DFT results

- Mo6PtGa (space group Pm-3), neutral Mo-on-Ga antisite, 32-atom cell: GGA-PBEsol density of states within about 0.4 eV of the Fermi energy 0.705 states/eV per atom
- MgTl2SiTe2Se2 (space group C2): HSEsol electron effective mass m* 0.31 m0
- triclinic Nb4Ru5Ir (space group P-1, No. 2), neutral antisite Ir on the Nb sublattice (12-fold site), 30-atom cell, from the pure elements: PET-OMAD-S (machine-learned potential) defect formation energy 0.73 eV
- hexagonal Sc2HfB6 (10-10) (space group P6/mmm, No. 191), 18.8 Å film: r2SCAN+SOC density of states within about 0.2 eV of the Fermi energy 0.270 states/eV per atom
- rhombohedral Ir3Co4 (11-20) (space group R-3m, No. 166), 5.2 Å film: r²SCAN net magnetic moment μ 1.35 μB per atom
- monoclinic Sr2ZnTeO6 (space group C2/m, No. 12), Ag incorporated on the Zn sublattice, 1 in 4: SevenNet-0+D3(BJ) (machine-learned potential) energy of substitution 3.38 eV
- tetragonal RuNi8 (space group I4/mmm, No. 139): PET-OMat-S (machine-learned potential) V/N 11.2 Å³/atom
- monoclinic ordered WSe0.5Te1.5 (space group Cm, No. 8), 2D sheet, 3 layers: HSEsol (remark: doubtful) electron affinity χ 3.49 eV
- GaAlSTe2 (space group Cc): GGA-PBEsol calculated band gap 1.65 eV
- V2MoMn (space group P4/mmm), neutral Mo-on-Mn antisite, 32-atom cell: r²SCAN density of states within about 0.4 eV of the Fermi energy 0.600 states/eV per atom
- triclinic CaMgP2TeSe5 (space group P1, No. 1): PBE0 (remark: doubtful: it includes the strain energy of another functional's geometry) mixing energy relative to CaMgP2Se6 and CaMgP2Te6 in the R3 structure 4.949 meV per atom
- Hf5N4 (space group R-3m), Zr substituting for Hf (site 1 of 3), 1 in 20: r²SCAN lattice parameter a 3.190 Å, c lattice constant 39.46 Å, average bond length at the dopant site (6 nearest neighbors) 2.298 Å, volumetric strain based on volume per atom 0.186 %
- BaSn4Sb2 (space group R-3m), neutral Sn vacancy (4-fold site), 28-atom cell, from the pure elements: HSE (remark: doubtful: it includes the strain energy of another functional's geometry) defect formation energy -0.62 eV
- monoclinic TlNbOF4 (100) (space group C2, No. 5), 9.3 Å film: HISS electron affinity χ 3.58 eV
- TiZn3, (0001)-oriented film, about 8 Å thick, with Ag for the outermost Zn: r²SCAN calculated band gap 0.00 eV
- hexagonal Ga2AlSb3 (space group P6_3mc, No. 186): r2SCAN+SOC (remark: doubtful: it includes the strain energy of another functional's geometry) E_form -0.23 eV atom⁻¹
- tetragonal Hf4FeGa (space group P4/mcc, No. 124), Al incorporated on the Ga sublattice, 1 in 4: HSE energy of substitution 0.40 eV
- rhombohedral K4BeP2 (11-20) (space group R-3m, No. 166), 8.3 Å film: HSEsol electron affinity χ 2.09 eV
- tetragonal CrCoNi2S4 (space group P-42m, No. 111): HSE (remark: doubtful) net magnetic moment μ 0.38 μB per atom
- tetragonal Hf2WSi2 (100) (space group P4/mbm, No. 127), 16.5 Å film: HSE calculated band gap 0.00 eV
- monoclinic Hf2TaS5Te (space group Cm, No. 8): rVV10 V/N 23.4 Å³/atom
- orthorhombic RhGeTe (space group Pbca, No. 61), Bi incorporated on the Te sublattice, 1 in 8: GGA-PBEsol energy of substitution 0.98 eV
- trigonal ordered Sn0.25Si0.75 (space group P3m1, No. 156), neutral Si vacancy (site 4 of 9), 36-atom cell: DFT-LDA density of states within about 0.4 eV of the Fermi energy 0.213 states/eV per atom
- orthorhombic ordered PbSe0.4Te0.6 (100) (space group Immm, No. 71), 8.9 Å film: HSE (remark: doubtful: the cells may differ in a second way, such as a distortion that only some of them made, so their differences needn't come from the stated change) valence band maximum below the vacuum level 4.89 eV